Calculated properties

CH2NC(CH3)NC* + O* → CHNC(CH3)NC* + OH* on Ru(10-15) by rev-vdW-DF2 (remark: not checked against measurements) -> reaction energy with each species adsorbed separately 0.19 eV